Computed values

YWN3 (C2/c) was studied in DFT-r2SCAN, where its magnetization M equals 0.00 Bohr magnetons per atom. orthorhombic NaAgAs (Imm2) was studied in DFT-r2SCAN, where its magnetization M equals 0.00 Bohr magnetons per atom. orthorhombic disodium selenate (Na2SeO4) (Fddd) was studied in DFT-HSE06, where its magnetization M equals 0.00 Bohr magnetons per atom. Within DFT-r2SCAN, tetragonal Sr4Fe3O10 (I4/mmm) (remark: the magnetic order is undecided) is found to have a magnetization M of 0.69 Bohr magnetons per atom. Within HSE06+D3, trigonal Sr2In2SeS4 (P-3m1) is found to have a magnetization M of 0.00 Bohr magnetons per atom. Within DFT-HSE06, rhombohedral ZnBe3Se4 (R3m) is found to have a magnetization M of 0.00 Bohr magnetons per atom. LiGdCu6O8 (P2/m) was studied in r2SCAN+U, where its magnetization M equals 0.00 Bohr magnetons per atom. Within DFT-r2SCAN, BaCaMg (I4/mmm) (remark: the magnetic order is undecided) is found to have a magnetization M of 0.17 Bohr magnetons per atom. Within DFT-HSE06, orthorhombic KLi2P (Pmmn) is found to have a magnetization M of 0.00 Bohr magnetons per atom. GaTi3N2 (P63/mmc) was studied in DFT-r2SCAN, where its magnetization M equals 0.00 Bohr magnetons per atom. Within DFT-r2SCAN, ZnHfN2 (P3m1) is found to have a magnetization M of 0.00 Bohr magnetons per atom. Within DFT-HSE06, BaSiTeO6 (P312) is found to have a magnetization M of 0.00 Bohr magnetons per atom. orthorhombic MoPt2 (Immm) was studied in DFT-r2SCAN, where its magnetization M equals 0.00 Bohr magnetons per atom. trigonal Ti4CNS2 (P-3m1) was studied in DFT-r2SCAN, where its magnetization M equals 0.00 Bohr magnetons per atom. orthorhombic Hg2CdTe2Se (Cmc2_1) was studied in HSE06+D3, where its magnetization M equals 0.00 Bohr magnetons per atom. pseudocubic cadmium indium selenide was studied in r2SCAN+rVV10, where its magnetization M equals 0.00 Bohr magnetons per atom. Within DFT-r2SCAN, Cr3Si-type trimolybdenum silicide is found to have a magnetization M of 0.00 Bohr magnetons per atom. Within HSEsol, cubic ordered Mg0.75Hg0.25Te (P-43m) is found to have a magnetization M of 0.00 Bohr magnetons per atom. monoclinic La5V2O12 (C2) was studied in r2SCAN+U (remark: the magnetic order is undecided), where its magnetization M equals 0.05 Bohr magnetons per atom. Within DFT-r2SCAN, tetragonal ordered AlSb0.75As0.25 (I-42m) is found to have a magnetization M of 0.00 Bohr magnetons per atom. orthorhombic Sr2LaTa3O11 (Immm) was studied in DFT-HSE06, where its magnetization M equals 0.00 Bohr magnetons per atom. orthorhombic AuAl (Pnma) was studied in DFT-r2SCAN, where its magnetization M equals 0.00 Bohr magnetons per atom. rhombohedral Bi6NbO12 (R-3) was studied in DFT-r2SCAN, where its magnetization M equals 0.00 Bohr magnetons per atom. tetragonal KNaNbOF5 (P4/nmm) was studied in DFT-r2SCAN, where its magnetization M equals 0.00 Bohr magnetons per atom.